DFT results

Q: What does PBEsol, on the structure from r2SCAN+rVV10 give for In2S3 in R-3c?
A: The PBEsol high-frequency dielectric constant is 9.55.
In the lab, In2S3 (β, I41/amd) shows an electronic permittivity of 6.5 (300 K, n-type).

Q: What does PBEsol give for Li2GeWO6 in R3 (remark: without LO-TO splitting)?
A: The highest phonon wavenumber at q = 0 (without LO–TO splitting) is 886 1/cm.